DFT results

AbA/BaB/AbA/BaB-stacked 4-layer WS₂, anion positions in capital letters, lowest atomic plane first | optB86b-vdW (remark: not checked against measurements) | difference in mean electrostatic potential at the atomic sites (layer 2 minus layer 1, counted from the bottom) 7.2 mV | difference in mean electrostatic potential at the atomic sites (layer 3 minus layer 2, counted from the bottom) 0.0 mV | difference in mean electrostatic potential at the atomic sites (layer 4 minus layer 3, counted from the bottom) -7.2 mV
a 3-layer stack of MoS2 in AbA BcB AbA stacking, sites lettered from the bottom, anions in capitals | LDA (remark: not checked against measurements) | difference in mean electrostatic potential at the atomic sites (layer 2 minus layer 1, counted from the bottom) -66.0 mV | difference in mean electrostatic potential at the atomic sites (layer 3 minus layer 2, counted from the bottom) 66.0 mV
4-layer stack of BN in Ab Bc Ca Ab stacking, anion positions in capital letters, lowest atomic plane first | rev-vdW-DF2 (remark: not checked against measurements) | difference in mean electrostatic potential at the atomic sites (layer 2 minus layer 1, counted from the bottom) 162.6 mV | difference in mean electrostatic potential at the atomic sites (layer 3 minus layer 2, counted from the bottom) 141.3 mV | difference in mean electrostatic potential at the atomic sites (layer 4 minus layer 3, counted from the bottom) 108.0 mV
a 5-layer stack of WSe2 in AbA BcB CbC BaB AbA stacking, sites lettered from the bottom, anions in capitals | optB86b-vdW (remark: not checked against measurements) | difference in mean electrostatic potential at the atomic sites (layer 2 minus layer 1, counted from the bottom) -40.3 mV | difference in mean electrostatic potential at the atomic sites (layer 3 minus layer 2, counted from the bottom) -1.6 mV | difference in mean electrostatic potential at the atomic sites (layer 4 minus layer 3, counted from the bottom) -49.2 mV | difference in mean electrostatic potential at the atomic sites (layer 5 minus layer 4, counted from the bottom) -9.8 mV